C18H12CrF6 (space group P-1); r2SCAN+rVV10; electrons per atom (filled shells, F 2p) 4.4; band centre from the valence band top (filled shells, F 2p) -8.67 eV
RhPdCuGa (space group F-43m); r2SCAN; electrons per atom (filled shells, Rh 4d) 8.5; band centre from the Fermi level (filled shells, Rh 4d) -2.25 eV; electrons per atom (filled shells, Pd 4d) 9.3; band centre from the Fermi level (filled shells, Pd 4d) -3.38 eV; electrons per atom (filled shells, Cu 3d) 9.7; band centre from the Fermi level (filled shells, Cu 3d) -2.40 eV
Cs4MnGe3Br12 (space group Im-3m); r2SCAN+U+rVV10; electrons per atom (filled shells, Cs 5p) 6.0; band centre from the valence band top (filled shells, Cs 5p) -7.92 eV; electrons per atom (filled shells, Mn 3d) 5.2; band centre from the valence band top (filled shells, Mn 3d) -4.27 eV; electrons per atom (filled shells, Ge 4s) 1.9; band centre from the valence band top (filled shells, Ge 4s) -6.83 eV
C14H12Br2O2 (space group P-1); r2SCAN+rVV10; electrons per atom (filled shells, Br 4p) 5.0; band centre from the valence band top (filled shells, Br 4p) -2.62 eV
CuIn2Se4 (space group C2/m); r2SCAN+rVV10; electrons per atom (filled shells, Cu 3d) 9.6; band centre from the Fermi level (filled shells, Cu 3d) -2.57 eV; electrons per atom (filled shells, In 5s) 1.0; band centre from the Fermi level (filled shells, In 5s) -6.17 eV; electrons per atom (filled shells, In 5p) 1.6; electrons per atom (filled shells, Se 4p) 4.5
Ca2Ir3AuGe4 (space group P-4m2); r2SCAN; electrons per atom (filled shells, Ge 4p) 3.0; band centre from the Fermi level (filled shells, Ge 4p) -3.98 eV
Ag3NpF8 (space group I4/mmm); r2SCAN+U; electrons per atom (filled shells, F 2p) 5.6; band centre from the Fermi level (filled shells, F 2p) -3.84 eV
Zr3Ir4 (space group R-3); r2SCAN; electrons per atom (filled shells, Zr 4d) 3.0; band centre from the Fermi level (filled shells, Zr 4d) -3.21 eV; electrons per atom (filled shells, Ir 5d) 8.0; band centre from the Fermi level (filled shells, Ir 5d) -3.02 eV